Simulation summary

Formula, System, Functional, Remark, Result
non-crystalline HfO2 with 6.7 surface OH groups per square nanometer, "reaction O-H* + HfCl4 → O-HfCl3* + HCl at a full inhibitor layer of dichlorodimethylsilane (bound by SiMe2Cl2 + H* → SiC2H6Cl* + HCl; 3.3 per nm²), less one molecule per cell,, 10 Pa gas pressure, 1.19 nm² cell", transition-state theory on rev-vdW-DF2//r2SCAN+rVV10, not checked against measurements; one patch of a glass that a learned potential made; with estimated vibrations, "log10 of the net rate per site in s⁻¹, ignoring competing reactions (150 °C) -2.2; log10 of the net rate per site in s⁻¹, ignoring competing reactions (250 °C) -2.0; log10 of the net rate per site in s⁻¹, ignoring competing reactions (350 °C) -1.8"
"W (110), bare", "reaction Hf(NMe2)4 → C8H23HfN4* + H* (by C-H scission; Hf(NMe2)4 = tetrakis(dimethylamido)hafnium) at a full inhibitor layer of butanethiol (bound by BuSH → C4H9S* + ½ H2; 6.1 per nm²), less one molecule per cell,, lateral cell area: 1.48 nm²", optB88-vdW//r2SCAN+rVV10, "not checked against measurements; a product has no bond to the surface, and might desorb; the reference layer relaxed to a lower form", reaction energy (from the separated reactants to the adsorbed products) 0.22 eV
"Ru(0001), with a quarter layer of O in hcp hollows (2×2)", "reaction Ru(EtCp)2 → C14H17Ru* + H* (by C-H scission, on the surface's metal atoms; Ru(EtCp)2 = bis(ethylcyclopentadienyl)ruthenium) at a full inhibitor layer of aniline (bound by aniline → C6H6N* + ½ H2; 4.0 per nm²), less one molecule per cell,, 1.76 nm² cell", optB88-vdW//r2SCAN+rVV10, not checked against measurements, "transition-state energy (relative to the separated reactants) 0.19 eV; activation barrier (from the adsorbed state) 1.26 eV; shift of the transition-state energy by the inhibitor (inhibited less uninhibited surface, each at its best site) 1.13 eV; reaction energy (from the separated reactants to the adsorbed products) 0.03 eV"
"β-Si3N4(0001) with 6.0 OH and 6.0 NH per nm², carrying the product of Ru(chd)(CO)3 → Ru(chd)(CO)2* + CO", "H2 adsorbed, 1.50 nm² cell", r2SCAN+rVV10, not checked against measurements; the reference surface relaxed to a lower form; the slab has a lower form, molecular adsorption energy (negative if bound) -0.08 eV
clean TiN(100), "tricarbonyl(trimethylenemethane)ruthenium adsorbed on a full inhibitor layer of diethyl sulfide (bound by Et2S → C2H5S* + C2H5*; 2.2 per nm²), 10 Pa gas pressure, 1.78 nm² cell", transition-state theory on r2SCAN+rVV10, not checked against measurements; with estimated vibrations, "log10 of the equilibrium fractional coverage by the intact molecule, ignoring reactions (250 °C) -6.2"
"Ir (111), bare", "HfCl4 adsorbed on a full inhibitor layer of (dimethylamino)trimethylsilane (bound by SiMe3(NMe2) → SiC5H14N* + ½ H2; 1.9 per nm²), less one molecule per cell,, 10 Pa gas pressure, 1.59 nm² cell", transition-state theory on rev-vdW-DF2//r2SCAN+rVV10, not checked against measurements; with estimated vibrations, "log10 of the equilibrium fractional coverage by the intact molecule, ignoring reactions (250 °C) 0.0"
uncovered cubic TaN(100) in a distorted form, "reaction HfCl4 → HfCl3* + Cl* at a full inhibitor layer of (dimethylamino)trimethylsilane (bound by SiMe3(NMe2) → SiC5H14N* + ½ H2; 1.9 per nm²), less one molecule per cell,, 10 Pa gas pressure, 1.54 nm² cell", transition-state theory on rev-vdW-DF2//r2SCAN+rVV10, "not checked against measurements; its electronic state is in doubt; the ideal slab's distortion is peculiar to this cell; the product can fall back, so it assumes a further step that takes 1 s; with estimated vibrations", "log10 of the net rate per site in s⁻¹, ignoring competing reactions (150 °C) 0.1; log10 of the net rate per site in s⁻¹, ignoring competing reactions (250 °C) 0.1; log10 of the net rate per site in s⁻¹, ignoring competing reactions (350 °C) 0.0"
"Cu (111), bare", "reaction HfCl4 → HfCl3* + Cl* at a full inhibitor layer of CF3COOH (bound by CF3COOH → C2O2F3* + ½ H2; 6.1 per nm²), less one molecule per cell,, 10 Pa gas pressure, 1.48 nm² cell", transition-state theory on r2SCAN+rVV10, "not checked against measurements; from a constrained structure, not a true saddle; the inhibitors move aside, over an unknown barrier; the top may be a constrained point on the way into the layer; with estimated vibrations", Arrhenius activation energy of the reaction from the adsorbed state (250 °C) 0.29 eV; log10 of the prefactor of the reaction from the adsorbed state in s⁻¹ (250 °C) 13.1; log10 of the rate constant of the reaction from the adsorbed state in s⁻¹ (250 °C) 10.3; log10 of the reverse rate constant in s⁻¹ (250 °C) 1.6
amorphous Al2O3 surface with an OH density of 7.2 nm⁻² and chemisorbed O-Ru(EtCp)* formed when Ru(EtCp)(NC4H4) reacts at O-H* and releases pyrrole, "reaction Ru(EtCp)* + H2 → RuH* + EtCpH, lateral cell area: 1.11 nm²", rev-vdW-DF2//r2SCAN+rVV10, "not checked against measurements; from a constrained structure, not a true saddle; one patch of a glass that a learned potential made; the precursor's own reaction is doubtful; the reference surface relaxed to a lower form; the slab has a lower form", activation barrier (from the adsorbed state) 0.88 eV; transition-state energy (relative to the separated reactants) 0.69 eV
methylated amorphous SiO2 with 2.8 × 10¹⁴ Si-CH3/cm² and 1.4 × 10¹⁴ OH/cm² (SiOCH model), "H2 adsorbed on a full inhibitor layer of butyltrihydroxysilane (bound by Si(nBu)(OH)3 → SiC4H11O3* + H*; 2.8 per nm²), lateral cell area: 1.45 nm²", transition-state theory on HSE06-D3(BJ)//r2SCAN+rVV10, r2SCAN+rVV10 missed its lab check on layers' densities and losses; one patch of a glass that a learned potential made; the slab may have a lower form, Arrhenius activation energy of molecular desorption (250 °C) 0.02 eV; log10 of the rate constant of molecular desorption in s⁻¹ (150 °C) 12.2; log10 of the rate constant of molecular desorption in s⁻¹ (250 °C) 12.2; log10 of the rate constant of molecular desorption in s⁻¹ (350 °C) 12.2; log10 of the rate constant of molecular desorption in s⁻¹ (450 °C) 12.2
0.50 ML O/Mo(110) in the (2×1) phase (3-fold hollow sites), "reaction Ru(tmm)(CO)3 → RuC6H6O2* + CO* (Ru(tmm)(CO)3 = tricarbonyl(trimethylenemethane)ruthenium) at a full inhibitor layer of butanethiol (bound by BuSH → C4H9S* + ½ H2; 5.0 per nm²), less one molecule per cell,, lateral cell area: 1.82 nm²", r2SCAN+rVV10, an unconfirmed saddle; the reference layer relaxed to a lower form, reacting Ru-C distance at the transition state 2.09 Å; reacting Ru-Mo distance at the transition state 4.10 Å; reacting C-Mo distance at the transition state 2.82 Å
OH-covered wurtzite CoO(0001) (5.7 bridging OH/nm²) as a model for the native oxide on Co, "MoCl5 adsorbed on a full inhibitor layer of 3-hexyne (bound by hexyne + H* → C6H11*; 2.8 per nm²), less one molecule per cell,, lateral cell area: 1.40 nm²", transition-state theory on r2SCAN+rVV10, not checked against measurements; with estimated vibrations, Arrhenius activation energy of molecular desorption (400 °C) 3.05 eV; log10 of the prefactor of molecular desorption in s⁻¹ (400 °C) 17.7; log10 of the rate constant of molecular desorption in s⁻¹ (250 °C) -11.7; log10 of the rate constant of molecular desorption in s⁻¹ (400 °C) -5.1; log10 of the rate constant of molecular desorption in s⁻¹ (550 °C) -1.0
2×1 reconstruction of Si(100) with one NH2 and one H coadsorbed on each dimer and NH2 at the same end of every dimer in a row, "reaction Mo(CO)6 → Mo(CO)5* + CO, lateral cell area: 1.18 nm²", HSE06-D3(BJ)//r2SCAN+rVV10, not checked against measurements, reaction energy (from the separated reactants to the adsorbed products) -0.01 eV; reaction energy (from the separated reactants to the separated products) 0.16 eV; desorption energy of the gaseous product 0.17 eV